* Na₂YBiO₄ (P2/m): rev-vdW-DF2 electron effective mass m* 0.46 m0
* Na₂LiPSe₄ (I4̄): r2SCAN electron effective mass m* 0.74 m0
* RbAcS2 (P63/mmc): HSE06 electron effective mass m* 0.63 m0
* Sc₂TiSnO₇ (Cm): r2SCAN (remark: doubtful) electron effective mass m* 2.11 m0